HSE06-D3(BJ)//r2SCAN+rVV10 run on NH₂/NH-terminated amorphous Si₃N₄ (4.3 NH₂/nm², 4.3 NH/nm²), (1,3-cyclohexadiene)(p-cymene)ruthenium adsorbed on a full inhibitor layer of acetic acid (bound by AcOH + NH2* → C2H3O2* + NH3; 4.3 per nm²), surface cell area 1.16 nm² (remark: not checked against measurements; one patch of a glass that a learned potential made; the slab has a lower form) finished: molecular adsorption energy (negative if bound) = -0.98 eV